Simulation summary

Formula, Symmetry, Case, Method, Remark, E_surf [J/m²], measured
AlBMo MAB phase, Cmcm, "(001) surface, 7.7 Å film", LDA, doubtful: it includes the strain energy of another functional's geometry, 3.18, -
stishovite (O2Si), -, "(110) surface, 14.8 Å film", rigid-ion Morse (force field), -, 1.89, "O2Si (amorphous): mean surface energy = 0.259 J/m² (296 K, surface enthalpy, dried precipitated silica gel, heat of solution calorimetry)"
Ga2InO6Sc, P-3m1, "(10-10) surface, 8.6 Å film", GGA-PBE, doubtful: it includes the strain energy of another functional's geometry, 0.85, -
Sb4Se3Te3, C2/m, "(010) surface, 4.1 Å film", PBEsol+D3, doubtful: it includes the strain energy of another functional's geometry, 0.44, -
Ge2NiRu, P4/mmm, "(110) surface, 6.4 Å film", GGA-PBEsol, -, 1.01, -
Ag2CuSn, Pmn21, "(100) surface, 4.6 Å film", GGA-PBEsol, -, 0.85, -
Ni2Si, Fm-3m, "(110) surface, 16.9 Å film", GGA-PBE, -, 1.54, -
α-quartz GeO2, -, "(0001) surface, 5.6 Å film", PBEsol+D3, -, 1.89, -
Ti2N2O, Cmc21, "(010) surface, 12.0 Å film", LDA, doubtful: it includes the strain energy of another functional's geometry, 1.55, -
GeO4Si, P2/c, "(001) surface, 9.3 Å film", r²SCAN, -, 1.66, -
LiAlO2, P41212, "(001) surface, 6.3 Å film", revTPSS, doubtful: it includes the strain energy of another functional's geometry, 1.63, -
Al2AsP, R3m, "(11-20) surface, 9.9 Å film", PET-OMat-S (machine-learned potential), -, 0.77, -